Computed values

We ran HSE06 on O_i-O_i in hexagonal lanthanum(III) oxide in P-3m1 (charge -1, spin 1/2, about C1 symmetry, nucleus: La with 8 O at 2.34 to 2.87 Å, 2.71 Å from the atom with the most spin) (remark: this charge is never the stable one; the isotropic part lacks core polarization) and found that its smallest-magnitude principal value of the ¹³⁹La hyperfine tensor is -16.3 MHz, its intermediate-magnitude principal value of the ¹³⁹La hyperfine tensor is -22.1 MHz and its lanthanum-139 principal hyperfine constant A_zz (largest in magnitude) is -22.6 MHz.